First-principles data

Q: What does r2SCAN+DMFT at 600 K with a fixed double counting give for VCo (#221) (remark: with mostly assumed scattering)?
A: The paramagnetic DMFT electronic thermal conductivity at 600 K is 36.7 W m-1 K-1.

Q: What does r2SCAN+DMFT at 600 K with a fixed double counting give for Hf2TaMn3 (P63/mmc) (remark: with mostly assumed scattering)?
A: The paramagnetic DMFT electronic thermal conductivity at 600 K is 15.3 W m-1 K-1.